First-principles data

CaBiSbTiO6 (space group R3) by GGA-PBEsol => formation energy from the elements -2.2 eV per atom
ScGaAlN3 (space group I4mm), at 7.5 GPa by rSCAN => calculated band-gap energy 1.2 eV
Pd2AgZn (space group P4/mmm) by r2SCAN meta-GGA => density of states within about 0.2 eV of the Fermi energy 0.232 states/eV per atom, mean carrier speed at the Fermi energy 9.763 10⁵ m/s
Pd5Pb7 (space group I4mm), on the lattice of Pd5Sn7 by vdW-DF => density of states within about 0.4 eV of the Fermi energy 0.419 states/eV per atom
lead mercury sulfide PbHg3S4 (space group No. 121) by MACE-MPA-0 (machine-learned potential) => average volume per atom 29 Å³ per atom
AgAuCuPSe4 (space group No. 82) by MS-PBEl (remark: doubtful: the cell and its end members may not have kept one structure) => mixing energy relative to Ag2CuPSe4 and Au2CuPSe4 in the I-4 structure -2.393 meV per atom
Y3Au2In intermetallic (space group No. 123) by WC => K0 87 GPa
WN2 (space group Fd-3m), +2.4% biaxial strain in the (001) plane by HSE06 hybrid DFT => calculated min. direct gap 1.211 eV
In3Ga2AsSb4 (space group R3m), -2.25% uniaxial strain along [0001] by r2SCAN meta-GGA => average volume per atom 31 Å³ per atom
anhydrous copper nitroprusside (FeCuC5N6O) by HSE06 hybrid DFT (remark: without LO-TO splitting) => highest phonon wavenumber at q = 0 (without LO–TO splitting) 2334 cm⁻¹
CdZrO3 (space group Pnma), on the lattice of CaZrO3 by r2SCAN meta-GGA => min. optical phonon freq. at Γ (imag. as negative) -36.18 cm⁻¹, ε∞ (isotropic average) 4.920, static refractive index n(0) averaged over directions 2.218
Sr4ZnAu intermetallic (space group No. 123) by HSE06 hybrid DFT => average volume per atom 40 Å³ per atom
Ti3Ag (space group Pm-3n), -2% biaxial strain in the (001) plane by PET-OMat-S (machine-learned potential) (remark: without LO-TO splitting) => highest phonon wavenumber at q = 0 (without LO–TO splitting) 301 cm⁻¹
CoFBr (space group No. 11), using the CoFCl cell parameters by PBEsol+DMFT => largest persistent d-electron local moment in the paramagnet 2.899 μ_B, max. instantaneous d moment 2.917 μ_B
Mg4ZnS2Se3 (space group Imm2), +1.5% biaxial strain in the (001) plane, other dimensions held by HSE06 hybrid DFT => calculated band-gap energy 3.5 eV
AlCo2Ni intermetallic (space group No. 123) by GGA-PBEsol => net magnetization 0.7 Bohr magnetons per atom
Ag2ZnGeSe4 (space group No. 121) by r2SCAN meta-GGA => density 5.596 g/cm^3, mean nearest-neighbor separation 2.465 Å, lattice parameter a 5.628 Å, cell parameter along the c axis 12.55 Å, average of the 4 shortest interatomic distances from the Se site 2.537 Å
calcium zinc tin nitride Ca2ZnSnN (space group No. 123), using the Ca2MgSnN cell parameters by TM => density of states within about 0.2 eV of the Fermi energy 0.547 states/eV per atom
palladium fluoride PdF4 (space group No. 43), under biaxial strain of +0.8% in the (001) plane by r2SCAN meta-GGA => calculated min. direct gap 1.302 eV
NbTaW2Mo4 intermetallic (space group No. 123) by PET-MAD-S 1.6 (machine-learned potential) => C44 94.61 GPa, polycrystalline Poisson's ratio ν (Hill average) 0.280, aggregate compressional wave velocity VP 4.927 km/s, transverse sound velocity vt of the polycrystalline aggregate 2.724 km/s, θD^el 356.4 K
AgPd3Al3 intermetallic (space group No. 44) by GGA-PBEsol => formation energy from the elements -0.6 eV per atom
B3N2As (space group I-4m2), -3.6% uniaxial strain along [001], other dimensions held by GFN1-xTB (tight binding) => energy relative to the unstrained structure 17.14 meV per atom, axial stress under uniaxial loading (tensile positive) -18.81 GPa
Sr6SbAs2Br3 (space group No. 12) by optB88-vdW => direction-averaged hole mass mh (harmonic mean) 0.534 m0, mixing energy relative to Sr2SbBr and Sr2AsBr in the R-3m structure 4.448 meV per atom
Cs2SbO3F (space group No. 107) by HSE06 hybrid DFT => calculated min. direct gap 2.868 eV